Calculated properties

Crystal	Case	Functional	Remark	Result
non-crystalline SiO<sub>2</sub> with 4.1 surface OH groups per square nanometer	reaction [C2H3O2]* + MoOF4 → F* + [C2H3O2]MoOF3 at a full inhibitor layer of acetic acid (bound by AcOH + OH* → C2H3O2* + H2O; 3.4 per nm²), less one molecule per cell,, simulation cell cross-section 1.45 nm²	rev-vdW-DF2//r2SCAN+rVV10	not checked against measurements; from a constrained structure, not a true saddle; one patch of a glass that a learned potential made; the slab has a lower form	apparent barrier (transition state vs. separated reactants) -0.22 eV; activation barrier relative to the adsorbed state 0.60 eV
amorphous Si3N4 with 4.3 NH2 and 4.3 NH per nm²	reaction [C5H7O2]* + TiCl4 → Cl* + [C5H7O2]TiCl3 at a full inhibitor layer of acetylacetone (enol) (bound by Hacac + NH2* → C5H7O2* + NH3; 3.4 per nm²), less one molecule per cell,, 1.16 nm² cell	rev-vdW-DF2//r2SCAN+rVV10	not checked against measurements; its edge-sharing tetrahedra may be unusually reactive; one patch of a glass that a learned potential made; the slab has a lower form	apparent barrier (transition state vs. separated reactants) 1.66 eV; activation barrier relative to the adsorbed state 2.60 eV; ΔE, separated reactants → adsorbed products 0.12 eV; overall reaction energy, separated reactants to separated products -0.19 eV